{"compound": "interstitial O atom close to the interface of a-Al2O3 with bixbyite-type In2O3(001)", "system": "2.7 Å into the amorphous Al2O3 from interface 2, bonded to 1 Al + 1 In + 1 O at charge +2, bonded to 3 Al at charge -2", "method": "TASK", "remark": "one site in one model; not converged with the cell's size; its depth differs with its charge; the same calculation in HSE06 missed its lab check", "effective U for charge state +1 [eV]": -0.37}
{"compound": "an O vacancy near the interface of SiO2 on Si(001) (model 3)", "system": "0.4 Å into the amorphous SiO2 from interface 1, at a site bonded to 2 Si", "method": "DFT-r2SCAN", "remark": "one site in one model; the same calculation in HSE06 missed its lab check", "effective U for charge state +1 [eV]": -2.69}
{"compound": "an O vacancy near the interface of HfO2/SiO2 on Si(001)", "system": "1.8 Å into the amorphous HfO2 from interface 3, the second interface of SiO2 with HfO2, at a site bonded to 3 Hf", "method": "HISS", "remark": "one site in one model; a lower structure may be missing; the same calculation in HSE06 missed its lab check", "effective U for charge state +1 [eV]": 0.35}
{"compound": "Si_Hf near the a-HfO2/a-In3GaZn2O8 interface", "system": "layer: amorphous In3GaZn2O8, distance from interface 1: 0.2 Å, bonded atoms: 6 O", "method": "DFT-HSE06", "remark": "one site in one model; includes a wider rearrangement of the stack; involves a charge at which the stack's own anions bond to each other; not converged with the cell's size; this method missed its lab check", "effective U for charge state +1 [eV]": -1.13}
{"compound": "an O vacancy near the interface of amorphous ZrO2 on amorphous SiO2", "system": "3.0 Å into the amorphous ZrO2 from interface 2, at a site bonded to 4 Zr", "method": "TASK", "remark": "one site in one model; a lower structure may be missing; the same calculation in HSE06 missed its lab check", "effective U for charge state +1 [eV]": -0.68}
{"compound": "Ga-site vacancy close to the interface of Si3N4 on the polar Al0.25Ga0.75N faces", "system": "at 5.8 Å into Al0.25Ga0.75N off interface 1, the Al0.25Ga0.75N (0001) metal-polar face bordering Si3N4, with bonds to 4 N", "method": "DFT-r2SCAN", "remark": "one site in one model; the defect moves or rebonds away from this site; the same calculation in HSE06 missed its lab check", "effective U for charge state +2 [eV]": -0.15, "effective U for charge state +1 [eV]": -0.36, "effective U for charge state 0 [eV]": 1.04}
{"compound": "interstitial O near the interface of SiO2 on Si3N4", "system": "0.5 Å into the amorphous SiO2 from interface 2, bonded to 2 Si at charge +2, bonded to 2 Si at charge -2", "method": "DFT-r2SCAN", "remark": "one site in one model; includes a wider rearrangement of the stack; the defect moves or rebonds away from this site; not converged with the cell's size; the same calculation in HSE06 missed its lab check", "effective U for charge state +1 [eV]": 1.02}
{"compound": "a C vacancy near the interface of Al2O3 on 4H-SiC(0001)", "system": "4.0 Å into the 4H-SiC from interface 1, the Si face, (0001), of 4H-SiC against Al2O3, at a site bonded to 4 Si", "method": "HISS", "remark": "one site in one model; the same calculation in HSE06 missed its lab check", "effective U for charge state +1 [eV]": 0.10, "effective U for charge state 0 [eV]": 1.25, "effective U for charge state -1 [eV]": 0.06}
{"compound": "Ga vacancy near the interface of coherently strained Al0.5Ga0.5N on GaN(0001)", "system": "depth 4.2 Å in GaN, interface 2 = N-polar (000-1) GaN meeting Al0.5Ga0.5N, 4 N nearest neighbours", "method": "TASK", "remark": "one site in one model; the defect moves or rebonds away from this site; a broken-symmetry spin state; the same calculation in HSE06 missed its lab check", "effective U for charge state +2 [eV]": -0.77, "effective U for charge state +1 [eV]": 0.39}
{"compound": "arsenic on the gallium site near the Al2O3/In0.5Ga0.5As(110) interface", "system": "depth 5.0 Å in In0.5Ga0.5As from interface 2, the lower (110) In0.5Ga0.5As face in contact with Al2O3, bonded to 4 As", "method": "HISS", "remark": "one site in one model; the same calculation in HSE06 missed its lab check", "effective U for charge state +1 [eV]": 0.34}
{"compound": "O_i near the a-Al2O3/a-InGaZnO4 interface", "system": "5.0 Å from interface 2 in a-Al2O3, bonded to 1 O for q = +2 and to 3 Al for q = -2", "method": "DFT-r2SCAN", "remark": "one site in one model; not converged with the cell's size; its depth differs with its charge; the same calculation in HSE06 missed its lab check", "effective U for charge state 0 [eV]": 1.35, "effective U for charge state -1 [eV]": -0.15}
{"compound": "O vacancy near the amorphous Al2O3/β-Ga2O3(-201) interface", "system": "1.1 Å from interface 1 on the β-Ga2O3 side, 3-fold Ga-coordinated site", "method": "TASK", "remark": "one site in one model; not converged with the cell's size; the same calculation in HSE06 missed its lab check", "effective U for charge state +1 [eV]": -0.63}